Simulation summary

LDA gives Hg2SSe (space group P3m1, #156) a bulk modulus K of 61 GPa.
PET-MAD-S 1.6 (machine-learned potential) predicts that Y4GaN5 (space group R3m, #160) has a bulk modulus K of 119 GPa.
PET-MAD-S 1.6 (machine-learned potential) predicts that Ga3AlP4 (space group P-4m2) (on the lattice of Ga3AlAs4) has a bulk modulus K of 49 GPa.
SevenNet-l3i5 (machine-learned potential) gives InGaAl2As2Sb2 (space group Pm, #6) a bulk modulus K of 52 GPa.
Stillinger-Weber (force field) gives Cd3Zn3S5Te (space group P3m1, #156) a bulk modulus K of 85 GPa.
WC predicts that elemental sodium (space group Im-3m, #229) has a bulk modulus K of 8 GPa. Measurements on it find a bulk modulus of 6.4 GPa (298 K, isothermal).
LDA predicts that Cs2NaFeF6 (space group Fm-3m, #225) has a bulk modulus K of 54 GPa.
PBEsol gives HfSi (space group Cmmm) (on the lattice of TiSi) a bulk modulus K of 265 GPa.
PET-OMat-S (machine-learned potential) gives TiTaC (space group P3m1, #156) a bulk modulus K of 182 GPa.
PET-OMat-S (machine-learned potential) gives CdMnZnSe3 (space group Imm2, #44) (remark: not the ground state) a bulk modulus K of 49 GPa.
PBEsol predicts that TiTaCu2 (space group Pmmm, #47) has a bulk modulus K of 166 GPa.
Stillinger-Weber (force field) gives CdZn5Se6 (space group P3m1) (on the lattice of CdZn5S6) a bulk modulus K of 154 GPa.
PBE gives Al3PAs2 (space group P3m1) (on the lattice of Ga3PAs2) a bulk modulus K of 70 GPa.
rev-vdW-DF2 gives graphite (carbon) (space group P6_3/mmc, #194) a bulk modulus K of 160 GPa. When it is measured, the bulk modulus is 33 GPa (graphite, 298 K).
PBEsol predicts that Na2Li2TeSe (space group R3m, #160) has a bulk modulus K of 26 GPa.
MACE-MPA-0 (machine-learned potential) predicts that ZnSnPAs (space group I2_12_12_1, #24) has a bulk modulus K of 66 GPa.
PET-OMat-S (machine-learned potential) gives PbSi2 (space group P3m1, #156) (on the lattice of SnSi2) a bulk modulus K of 67 GPa.
MACE-MPA-0 (machine-learned potential) gives TiW3Al2C2 (space group P-6m2, #187) a bulk modulus K of 202 GPa.
SevenNet-0 (machine-learned potential) gives TiTaAl4 (space group Imma, #74) a bulk modulus K of 113 GPa.
PBEsol predicts that Ga2AlP3 (space group I-4m2, #119) has a bulk modulus K of 84 GPa.
PBE predicts that Zn2SnGeO6 (space group R3, #146) has a bulk modulus K of 179 GPa.
PET-MAD-S 1.6 (machine-learned potential) gives Pb2SnCd2Se5 (space group R3m, #160) a bulk modulus K of 55 GPa.
SevenNet-0 (machine-learned potential) predicts that Ag3FBr2 (space group P-3m1, #164) has a bulk modulus K of 47 GPa.
SevenNet-l3i5+D3(BJ) (machine-learned potential) gives Zn3In2Te6 (space group P3m1, #156) a bulk modulus K of 39 GPa.